compound  system  method  remark  transition level above valence band of 4H-SiC (0/-1) [eV]  transition level above valence band of 4H-SiC (-1/-2) [eV]
Si on C's site near the interface of nitrided SiO2 on the polar faces of 4H-SiC  0.4 Å into the 4H-SiC from interface 2, the C face, (000-1), of 4H-SiC against nitrided SiO2, at a site bonded to 1 O + 3 Si  TASK  one site in one model; one charge is only metastable; a charge may be bound only by the small cell; the same calculation in HSE06 missed its lab check  3.53  3.73